Simulation summary

Formula & Space group & System & Theory & Remark & Result \\
\hline
amorphous arsenic-tellurium (35 at.% As and 65 at.% Te) & - & - & DFT-r2SCAN & - & static dielectric constant 21.300 \\
GaPd2Sr8 & Cm & - & DFT-r2SCAN & - & field gradient Vzz (Pd) -7.53 ×10²¹ V/m²; field gradient's asymmetry (Pd) 0.56; quadrupole coupling size (Pd) 120 MHz; highest NQR line (Pd) 34.2 MHz; field gradient Vzz (Ga) 5.67 ×10²¹ V/m²; field gradient's asymmetry (Ga) 0.33 \\
AgP3S6 & P2/c & - & r2SCAN + SOC & - & undoped Seebeck coefficient (best conducting, 900 K) 63 μV/K \\
MgNa2Si5O12 pyroxene & - & Tb dopant on a Na site, 2f site at (0.5, 0.46, 0.25), at the chemical potential limit giving the lowest defect formation energy & r2SCAN with HSE06 band edges & further charges may be stable & formation energy with Fermi level in mid gap 0.16 eV \\
α-SnS & Pnma & Cl on S's site, in the growth that favours it most & r2SCAN+rVV10 with HSE06 band edges & further charges may be stable & formation energy with Fermi level at valence band top (charge -1) 2.95 eV \\
Ti3Ba4O10 & Fmm2 & O self-interstitial, under the most favorable growth conditions for the defect & r2SCAN with HSE06 band edges & - & formation energy with Fermi level at valence band top (charge +4) 1.46 eV; formation energy with Fermi level at valence band top (charge +3) 1.24 eV; formation energy with Fermi level at valence band top (charge +2) 1.18 eV \\
Al2Mg3Se6 & R3 & - & r2SCAN+rVV10 & - & rms displacement along one axis at 0 K (Mg) 0.061 Å; rms displacement along one axis at 0 K (Al) 0.054 Å; rms displacement along one axis at 0 K (Se) 0.047 Å \\
AuAg4Sc5 & P4/mmm & gold-197 Mössbauer spectra & DFT-r2SCAN & - & quadrupole splitting (Au) -0.67 mm/s; field gradient Vzz (Au) -6.32 ×10²¹ V/m²; field gradient's asymmetry (Au) 0.00 \\